(010) BaZn2O3 surface in Immm, terminated by BaZn2O3 over BaZn2O3, from the bulk band edges / DFT-HSE06 / electron affinity χ: 1.98 eV
(11-22) benitoite-type BaSi4O9 surface, terminated by O over 2 O, SiO, O, O and Si, from the bulk band edges / DFT-HSE06 / electron affinity χ: 2.33 eV
(0001) corundum-type Mg4Ta2O9 surface in P-3c1, terminated by Mg over 3 O, from the bulk band edges / DFT-r2SCAN / electron affinity χ: 0.86 eV
GaAl3N4 in Pm, (010) surface, ending in GaAlN2 over Al2N2, from the bulk band edges / DFT-r2SCAN / electron affinity χ: 2.11 eV
(111) RbAg3Te2 surface in C2/m, terminated by Ag over Te, from the bulk band edges / r2SCAN+rVV10 / electron affinity χ: 3.68 eV
(10-1) Bi2Pd(SeO3)4 surface in P2_1/c, terminated by a half layer of Se2O4 over O, Bi, O, SeO, PdO2, SeO, O, Bi, O, Se2O4 and O, from the bulk band edges / DFT-r2SCAN / electron affinity χ: 3.81 eV
(100) LuV2O6 surface in P-1, terminated by O over O and V, from the bulk band edges / DFT-HSE06 / electron affinity χ: 5.06 eV
(10-12) CdZnSe2 surface in P3m1, terminated by a half layer of Se over CdSe, from the bulk band edges / DFT-HSE06 / electron affinity χ: 4.71 eV
(11-1) lanarkite-type Pb2MoO5 surface, terminated by Pb over O, from the bulk band edges / DFT-r2SCAN / electron affinity χ: 2.47 eV
Cs2AgCl3 in Pnma, (012) surface, ending in Cs over AgCl2, Cs and Cl, from the bulk band edges / r2SCAN+rVV10 / electron affinity χ: 1.95 eV
(10-11) skutterudite Co2Ge3S3 surface, terminated by GeS2 over Ge, from the bulk band edges / DFT-r2SCAN / electron affinity χ: 3.99 eV
Cu2Ga2Te3Se in C2, (110) surface, ending in Cu over Te and Cu, from the bulk band edges / r2SCAN+rVV10 / electron affinity χ: 4.05 eV
(011) CrN surface in Immm, terminated by a half layer of Cr over N, from the bulk band edges / DFT-r2SCAN / electron affinity χ: 3.95 eV
Nd4PdO7 in P-1, (3-10) surface, ending in O over Nd3O5 (out of Nd6Pd2O10), Nd and O, from the bulk band edges / DFT-HSE06 (remark: 4f levels left out) / electron affinity χ: 2.61 eV
(001) Fe2Se3S surface in Pm, terminated by Se over Fe and Se, from the bulk band edges / DFT-r2SCAN / electron affinity χ: 4.20 eV
TeSe2 in R-3m, (10-110) surface, ending in Se over Te, from the bulk band edges / DFT-HSE06 / electron affinity χ: 5.05 eV